| compound | system | functional | remark | effective activation Gibbs energy at 25 °C (maximum rise above the lowest preceding minimum, reactants included) [kJ mol⁻¹] | common logarithm of the transition-state theory (TST) rate per bond per second in 1 molar etchant at 25 °C |
|---|---|---|---|---|---|
| the aqueous oxidation of the Si-Ge bond of Si(GeH3)(OH)2-GeH3 (a cluster model of SiGe) by H2O2 | 2 further explicit waters, etchant at 1 mol/L, multistep oxidation | r²SCAN-D4/SMD//B3LYP-D4 | this method missed its lab check; a lower path may exist; ωB97M-V's barriers for Ge and SiGe are far above those from measured etch rates | 85.8 | -2.2 |
| Al-P bond breaking by OH⁻(aq) in AlP modeled as an AlCl2(H2O)-PH2 cluster | 3 further explicit waters, etchant at 1 mol/L, hydrolysis | r²SCAN-D4/SMD//B3LYP-D4 | this method missed its lab check; a lower path may exist; the metal has fewer neighbors than in many solids, so may react far more easily than its film; the metal may hold too few waters; ωB97M-V's barriers on metals are below measured ones | 44.2 | 5.1 |